Simulation summary

According to DFT (PBEsol), Si-doped polar orthorhombic HfO2 (Pca2₁) with Si on 6.25% of cation sites (coherent with the (111) plane of the polar phase at +1% biaxial strain, in its own most stable orientation, one SQS supercell (Hf30Si2O64)) (remark: not checked against measurements) has an energy above the polar Pca2_1 film of 0.0 meV per formula unit. At the r2SCAN+rVV10 level, Ce-doped polar orthorhombic ZrO2 (Pca2₁) with Ce on 6.25% of cation sites (coherent with the (001) plane of the polar phase at 0% biaxial strain, in its own most stable orientation, one SQS supercell (Zr30Ce2O64)) (remark: not checked against measurements) shows an energy above the polar Pca2_1 film of 0.0 meV per formula unit. At the r2SCAN+rVV10 level, monoclinic Hf0.5Zr0.5O2, space group P21/c, doped with yttrium (6.25% of cation sites) and containing 1.56% compensating oxygen vacancies (coherent with the (001) plane of the polar phase at +3% biaxial strain, in its own most stable orientation, one SQS supercell (Hf15Zr15Y2O63)) (remark: not checked against measurements) shows an energy above the polar Pca2_1 film of -93.0 meV per formula unit. According to r2SCAN meta-GGA, Hf0.5Zr0.5O2, tetragonal, S.G. P42/nmc, 6.25% of cation sites occupied by Si (coherent with the (111) plane of the polar phase at -2% biaxial strain, in its own most stable orientation, one SQS supercell (Hf15Zr15Si2O64)) (remark: the same calculation in r2SCAN+rVV10 missed its lab check; the tetragonal cell is distorted, and is tetragonal only on average) has an energy above the polar Pca2_1 film of -61.3 meV per formula unit. According to HSE06 on r2SCAN+rVV10 geometries, monoclinic Hf0.5Zr0.5O2, space group P21/c, doped with scandium (6.25% of cation sites) and containing 1.56% compensating oxygen vacancies (coherent with the (111) plane of the polar phase at +2% biaxial strain, in its own most stable orientation, one SQS supercell (Hf15Zr15Sc2O63)) (remark: not checked against measurements) has an energy above the polar Pca2_1 film of -5.8 meV per formula unit. According to r2SCAN+rVV10, HfO2 in the antipolar Pbca structure with a cation-site Ce doping level of 6.25% (coherent with the (111) plane of the polar phase at -3% biaxial strain, in its own most stable orientation, one SQS supercell (Hf30Ce2O64)) (remark: not checked against measurements) has an energy above the polar Pca2_1 film of -17.3 meV per formula unit. According to DFT (PBEsol), P21/c Hf0.5Zr0.5O2 (coherent with the (111) plane of the polar phase at +2% biaxial strain, in its own most stable orientation, one SQS supercell (Hf16Zr16O64)) (remark: not checked against measurements) has an energy above the polar Pca2_1 film of -21.6 meV per formula unit. At the r2SCAN meta-GGA level, polar orthorhombic (Pca21) HfO2 with Al on 6.25% of the cation sites and compensating vacancies on 1.56% of the O sites (clamped to the polar phase's (111) plane at -2% biaxial strain, in its own lowest orientation, one quasi-random Hf30Al2O63 cell) (remark: not checked against measurements; the polar phase is strongly distorted; the best-oriented polar phase is strongly distorted) shows an energy above the polar Pca2_1 film of 0.0 meV per formula unit. According to DFT-LDA, charge-compensated Ca-doped tetragonal HfO2 (P42/nmc) with Ca on 3.12% of cation sites and vacancies on 1.56% of O sites (coherent with the (001) plane of the polar phase at -1% biaxial strain, in its own most stable orientation, one SQS supercell (Hf31CaO63)) (remark: the same calculation in r2SCAN+rVV10 missed its lab check) has an energy above the polar Pca2_1 film of 48.4 meV per formula unit. According to r2SCAN+rVV10, polar orthorhombic (Pca21) ZrO2 with Sr on 3.12% of the cation sites and compensating vacancies on 1.56% of the O sites (coherent with the (001) plane of the polar phase at +1% biaxial strain, in its own most stable orientation, one SQS supercell (Zr31SrO63)) (remark: not checked against measurements) has an energy above the polar Pca2_1 film of -5.4 meV per formula unit. At the r2SCAN meta-GGA level, monoclinic ZrO2, space group P21/c, doped with magnesium (3.12% of cation sites) and containing 1.56% compensating oxygen vacancies (coherent with the (111) plane of the polar phase at -1% biaxial strain, in its own most stable orientation, one SQS supercell (Zr31MgO63)) (remark: not checked against measurements; the monoclinic phase is strongly distorted) shows an energy above the polar Pca2_1 film of 11.1 meV per formula unit. At the r2SCAN meta-GGA level, antipolar Pbca-ZrO2 with 6.25% of the host cations replaced by yttrium and 6.25% by niobium (coherent with the (001) plane of the polar phase at -2% biaxial strain, in its own most stable orientation, one SQS supercell (Zr28Y2Nb2O64)) (remark: not checked against measurements) shows an energy above the polar Pca2_1 film of -35.2 meV per formula unit. According to r2SCAN+rVV10, polar orthorhombic (Pca21) Hf0.5Zr0.5O2 with Mg on 3.12% of the cation sites and compensating vacancies on 1.56% of the O sites (coherent with the (111) plane of the polar phase at +2% biaxial strain, in its own most stable orientation, one SQS supercell (Zr16Hf15MgO63)) (remark: not checked against measurements) has an energy above the polar Pca2_1 film of 0.0 meV per formula unit. At the r2SCAN+rVV10 level, monoclinic Hf0.5Zr0.5O2, space group P21/c, doped with aluminum (6.25% of cation sites) and containing 1.56% compensating oxygen vacancies (coherent with the (111) plane of the polar phase at -1% biaxial strain, in its own most stable orientation, one SQS supercell (Hf15Zr15Al2O63)) (remark: not checked against measurements; the monoclinic phase is strongly distorted) shows an energy above the polar Pca2_1 film of 3.7 meV per formula unit. At the r2SCAN meta-GGA level, monoclinic ZrO2, space group P21/c, doped with scandium (6.25% of cation sites) and containing 1.56% compensating oxygen vacancies (coherent with the (111) plane of the polar phase at +2% biaxial strain, in its own most stable orientation, one SQS supercell (Zr30Sc2O63)) (remark: not checked against measurements) shows an energy above the polar Pca2_1 film of -9.6 meV per formula unit. At the r2SCAN+rVV10 level, polar orthorhombic (Pca21) HfO2 with Ba on 3.12% of the cation sites and compensating vacancies on 1.56% of the O sites (coherent with the (111) plane of the polar phase at +2% biaxial strain, in its own most stable orientation, one SQS supercell (Hf31BaO63)) (remark: not checked against measurements) shows an energy above the polar Pca2_1 film of 0.0 meV per formula unit. According to DFT-LDA, monoclinic P21/c ZrO2 doped with 6.25% Ti on the cation sites (coherent with the (001) plane of the polar phase at 0% biaxial strain, in its own most stable orientation, one SQS supercell (Zr30Ti2O64)) (remark: not checked against measurements) has an energy above the polar Pca2_1 film of -38.8 meV per formula unit. According to r2SCAN meta-GGA, polar orthorhombic (Pca21) ZrO2 (clamped to the polar phase's (001) plane at +3% biaxial strain, in its own lowest orientation) (remark: not checked against measurements) has an energy above the polar Pca2_1 film of -19.7 meV per formula unit. According to r2SCAN+rVV10, antipolar Pbca-Hf0.5Zr0.5O2 with 6.25% of the host cations replaced by lanthanum and 1.56% of the oxygen sites left vacant to compensate (coherent with the (111) plane of the polar phase at -3% biaxial strain, in its own most stable orientation, one SQS supercell (Hf15Zr15La2O63)) (remark: not checked against measurements) has an energy above the polar Pca2_1 film of -3.8 meV per formula unit. According to r2SCAN meta-GGA, monoclinic Hf0.5Zr0.5O2, space group P21/c, doped with gadolinium (6.25% of cation sites) and containing 1.56% compensating oxygen vacancies (coherent with the (001) plane of the polar phase at -3% biaxial strain, in its own most stable orientation, one SQS supercell (Hf15Zr15Gd2O63)) (remark: not checked against measurements) has an energy above the polar Pca2_1 film of -24.9 meV per formula unit. According to DFT (PBEsol), polar orthorhombic (Pca21) Hf0.5Zr0.5O2 with Ca on 3.12% of the cation sites and compensating vacancies on 1.56% of the O sites (coherent with the (001) plane of the polar phase at +1% biaxial strain, in its own most stable orientation, one SQS supercell (Zr16Hf15CaO63)) (remark: not checked against measurements) has an energy above the polar Pca2_1 film of -5.3 meV per formula unit. At the r2SCAN+rVV10 level, Hf0.5Zr0.5O2 in the antipolar Pbca structure with a cation-site Ce doping level of 6.25% (coherent with the (111) plane of the polar phase at -1% biaxial strain, in its own most stable orientation, one SQS supercell (Hf15Zr15Ce2O64)) (remark: not checked against measurements) shows an energy above the polar Pca2_1 film of -13.3 meV per formula unit. At the r2SCAN+rVV10 level, monoclinic HfO2, space group P21/c, doped with magnesium (3.12% of cation sites) and containing 1.56% compensating oxygen vacancies (coherent with the (001) plane of the polar phase at 0% biaxial strain, in its own most stable orientation, one SQS supercell (Hf31MgO63)) (remark: not checked against measurements) shows an energy above the polar Pca2_1 film of -38.9 meV per formula unit. According to r2SCAN+rVV10, antipolar orthorhombic (Pbca) HfO2 (clamped to the polar phase's (011) plane at +3% biaxial strain, in its own lowest orientation) (remark: not checked against measurements) has an energy above the polar Pca2_1 film of 3.6 meV per formula unit. According to DFT-LDA, Hf0.5Zr0.5O2, tetragonal, S.G. P42/nmc, 6.25% of cation sites occupied by Ti (coherent with the (111) plane of the polar phase at -1% biaxial strain, in its own most stable orientation, one SQS supercell (Hf15Zr15Ti2O64)) (remark: the same calculation in r2SCAN+rVV10 missed its lab check; the tetragonal cell is distorted, and is tetragonal only on average) has an energy above the polar Pca2_1 film of 27.0 meV per formula unit. At the DFT-LDA level, ZrO2, tetragonal, S.G. P42/nmc, 6.25% of cation sites occupied by Ge (coherent with the (001) plane of the polar phase at 0% biaxial strain, in its own most stable orientation, one SQS supercell (Zr30Ge2O64)) (remark: the same calculation in r2SCAN+rVV10 missed its lab check) shows an energy above the polar Pca2_1 film of -16.4 meV per formula unit. At the HSE06 on r2SCAN+rVV10 geometries level, antipolar orthorhombic (Pbca) ZrO2 with Ca on 3.12% of the cation sites and compensating vacancies on 1.56% of the O sites (clamped to the polar phase's (001) plane at +2% biaxial strain, in its own lowest orientation, one quasi-random Zr31CaO63 cell) (remark: not checked against measurements) shows an energy above the polar Pca2_1 film of -14.0 meV per formula unit. At the DFT-LDA level, charge-compensated Al-doped tetragonal ZrO2 (P42/nmc) with Al on 6.25% of cation sites and vacancies on 1.56% of O sites (coherent with the (111) plane of the polar phase at 0% biaxial strain, in its own most stable orientation, one SQS supercell (Zr30Al2O63)) (remark: the same calculation in r2SCAN+rVV10 missed its lab check) shows an energy above the polar Pca2_1 film of -9.7 meV per formula unit. At the DFT (PBEsol) level, polar orthorhombic (Pca21) Hf0.5Zr0.5O2 with Ga on 6.25% of the cation sites and compensating vacancies on 1.56% of the O sites (clamped to the polar phase's (001) plane at -3% biaxial strain, in its own lowest orientation, one quasi-random Hf15Zr15Ga2O63 cell) (remark: not checked against measurements) shows an energy above the polar Pca2_1 film of -56.4 meV per formula unit. At the r2SCAN meta-GGA level, polar orthorhombic (Pca21) ZrO2 with Y on 6.25% of the cation sites and Ta on 6.25% of the cation sites (coherent with the (001) plane of the polar phase at +2% biaxial strain, in its own most stable orientation, one SQS supercell (Zr28Y2Ta2O64)) (remark: not checked against measurements) shows an energy above the polar Pca2_1 film of -10.8 meV per formula unit. According to DFT (PBEsol), monoclinic ZrO2, space group P21/c, doped with gadolinium (6.25% of cation sites) and containing 1.56% compensating oxygen vacancies (coherent with the (001) plane of the polar phase at +3% biaxial strain, in its own most stable orientation, one SQS supercell (Zr30Gd2O63)) (remark: not checked against measurements) has an energy above the polar Pca2_1 film of -103.5 meV per formula unit. According to r2SCAN+rVV10, monoclinic P21/c HfO2 doped with 6.25% Ti on the cation sites (coherent with the (111) plane of the polar phase at +2% biaxial strain, in its own most stable orientation, one SQS supercell (Hf30Ti2O64)) (remark: not checked against measurements) has an energy above the polar Pca2_1 film of -14.3 meV per formula unit.